Simulation summary

At the HSE06 + SOC level, the In0.375Al0.25Ga0.375As0.1875Sb0.8125/Al0.25Ga0.75Sb heterojunction (substrate: InAs(001)) shows a conduction band lineup (Al0.25Ga0.75Sb measured from In0.375Al0.25Ga0.375As0.1875Sb0.8125) of 0.253 eV, a valence band lineup (In0.375Al0.25Ga0.375As0.1875Sb0.8125 measured from Al0.25Ga0.75Sb) of -0.014 eV, a theoretical energy gap of In0.375Al0.25Ga0.375As0.1875Sb0.8125 of 0.659 eV and a theoretical energy gap of Al0.25Ga0.75Sb of 0.898 eV. At the r2SCAN+rVV10 level, P63/mcm Zr5Ge3(10-10) on I-42d MgGeP2(001) shows a shortest film–substrate distance of 2.26 Å and an interfacial dipole of -0.78 eV. According to a dielectric-dependent hybrid + SOC, the SrTiO3/LaAlO3 heterojunction (substrate: NdGaO3(001)) has a valence band lineup (SrTiO3 measured from LaAlO3) of 0.184 eV, a theoretical energy gap of SrTiO3 of 3.520 eV and a theoretical energy gap of LaAlO3 of 5.436 eV. In the lab, the interface of SrTiO3 with LaAlO3 shows a valence band offset of 0.15 eV (LaAlO3's edge is the higher). According to r2SCAN+rVV10, P4/mbm Nb3B2(110) on Pnma YF3(010) has a shortest film–substrate distance of 2.22 Å and an interfacial dipole of 0.82 eV. At the HSE06 + SOC level, the MgS/GaAs0.8125Sb0.1875 heterojunction (substrate: GaAs(110)) shows a valence band lineup (MgS measured from GaAs0.8125Sb0.1875) of -2.993 eV, a theoretical energy gap of MgS of 4.532 eV and a theoretical energy gap of GaAs0.8125Sb0.1875 of 1.042 eV. According to r2SCAN+rVV10 with HSE06 band edges, hexagonal WB2 (0001)/tetragonal BaAl2Te4 (100) (remark: this method failed a lab check: a barrier's change between two metals on one substrate) has a barrier height ΦBn of 1.00 eV and a barrier height ΦBp of 1.02 eV. At the r2SCAN+rVV10 level, Cmce BaB2Se6(001) on R-3m RbNdS2(10-11) shows an interface separation energy of 0.21 J/m2, a shortest film–substrate distance of 3.42 Å and an interfacial dipole of 0.60 eV. At the r2SCAN+rVV10 with HSE06 band edges level, monoclinic NbAs2 (20-1)/tetragonal CuAlSe2 (101) (remark: this method failed a lab check: a barrier's change between two metals on one substrate) shows a barrier height ΦBn of 1.28 eV and a barrier height ΦBp of 1.03 eV. At the r2SCAN with HSE06 band edges level, Ta5B6 on CdZnTe2(001) (remark: this method failed its lab check) shows a barrier height ΦBn of 1.43 eV and a barrier height ΦBp of 0.05 eV. At the r2SCAN+rVV10 with HSE06 band edges level, Rh (111)/CuAlO2 (01−12) (delafossite type) shows a barrier height ΦBn of 1.89 eV. According to r2SCAN with HSE06 band edges, ZnTe (110) contacted by YSb (remark: this method failed a lab check: a barrier's change between two contacts on one III–V crystal; this method failed a lab check: a barrier's change between two nitrides or other such compounds on Si or Ge) has a barrier height ΦBn of 0.01 eV and a barrier height ΦBp of 1.95 eV. At the r2SCAN+rVV10 with HSE06 band edges level, orthorhombic ZrSi2 (001)/monoclinic NdNbO4 (010) (remark: this method failed a lab check: a barrier's change between two metals on one substrate; 4f levels left out) shows a barrier height ΦBn of 0.62 eV and a barrier height ΦBp of 4.56 eV.